Compound & Case & Method & Remark & Vibrational wavenumber of Cl in the frozen host (lowest of its three modes) [1/cm] & ν_mid(Cl) (middle of 3 modes, fixed host) [1/cm] & Highest of the three Cl normal-mode frequencies in a rigid host [1/cm] \\
\hline
Cl/TaSi2(10-12) (Si-terminated surface) & Cl coverage 1.0 atoms/nm², lowest-energy site & rev-vdW-DF2 & a host atom moved far off its site & 125 & 189 & 242 \\